| Compound | System | Method | Remark | Shortest Se-N distance [Å] |
|---|---|---|---|---|
| gaseous Se(NH2)(NEtMe)⁻ | doublet, in loosely held pieces, anion of: amido(ethylmethylamido)selenium | ωB97X-D3(BJ) | the ion is at best metastable | 1.940 |